Simulation summary

The point defect Ta_Te^{0} (next to 3 Cu and 1 Ta) in Cu6 Ta1 Te8 V1 (space group No. 115) (32-atom host supercell) was studied in vdW-DF-C09, where its total spin moment ms of the cell equals 1 Bohr magnetons and its largest local spin magnetic moment μ_spin equals 0.618 Bohr magnetons.